Calculated properties

According to r2SCAN, an O atom (bonded to 2 In, 1 Ga and 1 Zn; 2.89 Å from the defect) at interstitial H (charge -1; as H on metal; nearest metals Ga at 1.8 Å, In at 1.9 Å, Ga at 2.7 Å, Zn at 3.0 Å and In at 3.1 Å) in InGaZnO₄ in the amorphous state (remark: not checked against measurements; a learned potential made the glass; usually not the lowest form at this charge; without the cell's charged background, about 0.2 eV higher per unit of positive charge; with the core hole its sign may differ) has an initial-state O 1s binding-energy shift (relative to its element's mean in the defect-free film) of 0.01 eV and an initial-state O 1s binding-energy shift (relative to the same atom without the defect) of 0.02 eV.